First-principles data

* Cu (space group Fm3̄m), under equibiaxial tensile strain in the (111) plane, relaxed along the normal: r2SCAN mean in-plane true stress (at 0.8% biaxial strain) 2.37 GPa, mean in-plane true stress (at 2% biaxial strain) 5.45 GPa, mean in-plane true stress (at 4% biaxial strain) 9.40 GPa, mean in-plane true stress (at 6% biaxial strain) 12.1 GPa, mean in-plane true stress (at 8% biaxial strain) 14.0 GPa, mean in-plane true stress (at 10% biaxial strain) 15.2 GPa
* hydroxylated α-Al₂O₃(0001) with 15.3 bridging OH/nm², reaction O-AlMe(OiPr)* + O3 → O-Al(OiPr)(OOOMe)* (oxidant's insertion; following O-H* + AlMe2(OiPr) → O-AlMe(OiPr)* + CH4; the grafted Al is bonded to one O and one OH of the surface), in-plane supercell area 1.37 nm²: RPBE//r2SCAN+rVV10 (remark: not checked against measurements; a barrierless path may exist; a higher saddle may lie on the way; a lower path may exist; its electronic state is in doubt; one determinant describes ozone poorly; the saddle covers only a later part of the step; the saddle may be that of another motion) activation barrier (from the start of the path) 0.12 eV, transition-state energy (relative to the separated reactants) -0.36 eV, reverse barrier 2.04 eV